HSE06 fit to orders gives Tm4FeSbO10 (Pm) (transition: Curie) a Curie–Weiss temperature Θ_CW from a spin-model fit to HSE06 energies of magnetic orders of -576 K. HSE06 fit to orders predicts that CuFe3O6 (Ia-3) (transition: Néel) has a Curie–Weiss temperature Θ_CW from a spin-model fit to HSE06 energies of magnetic orders of -620 K. HSE06 fit to orders predicts that hexagonal FeGaRh2O6 (P-6m2, no. 187) (transition: Néel) has a Curie–Weiss temperature Θ_CW from a spin-model fit to HSE06 energies of magnetic orders of -1591 K. HSE06 fit to orders gives orthorhombic MnFe3In2O9 (Cmcm, no. 63) (transition: either) a Curie–Weiss temperature Θ_CW from a spin-model fit to HSE06 energies of magnetic orders of -1070 K. HSE06 fit to orders gives cubic Fe3RhO6 (Ia-3, no. 206) (transition: Néel) a Curie–Weiss temperature Θ_CW from a spin-model fit to HSE06 energies of magnetic orders of -526 K. HSE06 fit to orders gives NaFeGa4O8 (Pm) (transition: Néel) a Curie–Weiss temperature Θ_CW from a spin-model fit to HSE06 energies of magnetic orders of -600 K. HSE06 fit to orders gives rhombohedral Li3MnAl3O7 (R3m, no. 160) (transition: Néel) a Curie–Weiss temperature Θ_CW from a spin-model fit to HSE06 energies of magnetic orders of -2551 K. HSE06 fit to orders gives Cu2OCl2 (Fddd) (transition: Néel) a Curie–Weiss temperature Θ_CW from a spin-model fit to HSE06 energies of magnetic orders of 12 K. HSE06 fit to orders predicts that cubic Li6Mn4TeF12 (I-43m, no. 217) (transition: Néel) has a Curie–Weiss temperature Θ_CW from a spin-model fit to HSE06 energies of magnetic orders of -43 K. HSE06 fit to orders predicts that TiRuO4 (Pmn21) (transition: Néel) has a Curie–Weiss temperature Θ_CW from a spin-model fit to HSE06 energies of magnetic orders of -799 K. HSE06 fit to orders predicts that monoclinic Li3MgNi3RuO8 (P2, no. 3) (transition: Néel) has a Curie–Weiss temperature Θ_CW from a spin-model fit to HSE06 energies of magnetic orders of -123 K. HSE06 fit to orders predicts that rhombohedral BiNbReO6 (R3, no. 146) (transition: Néel) has a Curie–Weiss temperature Θ_CW from a spin-model fit to HSE06 energies of magnetic orders of -579 K. HSE06 fit to orders gives hexagonal ZnCo3Sb4O14 (P63, no. 173) (transition: Néel) a Curie–Weiss temperature Θ_CW from a spin-model fit to HSE06 energies of magnetic orders of -36 K. HSE06 fit to orders gives triclinic Mn6Fe2W3O18 (P1, no. 1) (transition: Curie) a Curie–Weiss temperature Θ_CW from a spin-model fit to HSE06 energies of magnetic orders of -451 K. HSE06 fit to orders gives CdFe4V2O12 (R3m) (transition: Curie) a Curie–Weiss temperature Θ_CW from a spin-model fit to HSE06 energies of magnetic orders of -1211 K. HSE06 fit to orders predicts that rhombohedral CuFeO2 (R-3, no. 148) (transition: either) has a Curie–Weiss temperature Θ_CW from a spin-model fit to HSE06 energies of magnetic orders of -963 K. HSE06 fit to orders predicts that Cu2As2O7 (Fdd2) (transition: Néel) has a Curie–Weiss temperature Θ_CW from a spin-model fit to HSE06 energies of magnetic orders of -15 K. HSE06 fit to orders predicts that CuFe2SnC2O4F12 (C2/c) (transition: Curie) has a Curie–Weiss temperature Θ_CW from a spin-model fit to HSE06 energies of magnetic orders of -197 K. HSE06 fit to orders gives trigonal Ba2La4Al3Ti2WO18 (P-3, no. 147) (transition: Néel) a Curie–Weiss temperature Θ_CW from a spin-model fit to HSE06 energies of magnetic orders of -661 K. HSE06 fit to orders gives trigonal Cd3IrO6 (P-31c, no. 163) (transition: Néel) a Curie–Weiss temperature Θ_CW from a spin-model fit to HSE06 energies of magnetic orders of -202 K. HSE06 fit to orders predicts that orthorhombic CoFeVO5 (Pnma, no. 62) (transition: Curie) has a Curie–Weiss temperature Θ_CW from a spin-model fit to HSE06 energies of magnetic orders of -299 K. HSE06 fit to orders predicts that FeIn2Ga2O6N (P63mc) (transition: Néel) has a Curie–Weiss temperature Θ_CW from a spin-model fit to HSE06 energies of magnetic orders of -1994 K. HSE06 fit to orders predicts that monoclinic PbFe4O7 (C2/c, no. 15) (transition: Néel) has a Curie–Weiss temperature Θ_CW from a spin-model fit to HSE06 energies of magnetic orders of -1342 K. HSE06 fit to orders predicts that rhombohedral CrGeTe3 (R-3, no. 148) (transition: Curie) has a Curie–Weiss temperature Θ_CW from a spin-model fit to HSE06 energies of magnetic orders of 223 K.